Simulation summary

Within MACE-MPA-0 (machine-learned potential), TaV4Pd in Cmmm is found to have a bulk modulus of 154 GPa.
Within r2SCAN+D3(BJ), triclinic Pt1 S3 Se1 Te1 in P1 is found to have a bulk modulus of 31 GPa.
Within MACE-MPA-0 (machine-learned potential), monoclinic Al10 Co4 Ir3 Ni1 Pt2 in Cm is found to have a bulk modulus of 200 GPa.
monoclinic As2 Bi1 Sb1 Sr4 Zn2 in Cm was studied in PET-OMat-S+D3(BJ) (machine-learned potential), where its bulk modulus equals 37 GPa.
Within PET-MAD-S 1.6 (machine-learned potential), monoclinic ordered PbS0.2Te0.8 in C2/m is found to have a bulk modulus of 41 GPa.
Within MACE-MPA-0 (machine-learned potential), tetragonal Nb1 Pt3 in I4/mmm is found to have a bulk modulus of 274 GPa.
Within PBEsol, BaZnSe2 in Pnma is found to have a bulk modulus of 40 GPa.
Within HSE06, Zr4Rh4Sb3As in P-43m is found to have a bulk modulus of 157 GPa.
Within PBEsol, monoclinic C1 Ge1 Si4 Sn2 in Cm is found to have a bulk modulus of 74 GPa.
trigonal Co2 P2 Zr1 in P-3m1 was studied in PBEsol, where its bulk modulus equals 192 GPa.
Within r²SCAN, orthorhombic Cl3 I1 Pd1 Rb2 in Amm2 is found to have a bulk modulus of 12 GPa.
Within MACE-MPA-0 (machine-learned potential), monoclinic Ca1 La2 O6 Zr1 in P21/c is found to have a bulk modulus of 127 GPa.
Within PET-MAD-S 1.6 (machine-learned potential), monoclinic Ba2 Br2 C1 N2 in C2/m is found to have a bulk modulus of 35 GPa.
hexagonal Al3 Ba5 Ga2 Sn1 in P-6m2 was studied in PBEsol, where its bulk modulus equals 35 GPa.
trigonal Cs1 H1 Na1 P1 in P3m1 was studied in PBEsol, where its bulk modulus equals 16 GPa.
LiCu2TaSe2S2 in P2 was studied in PBEsol, where its bulk modulus equals 25 GPa.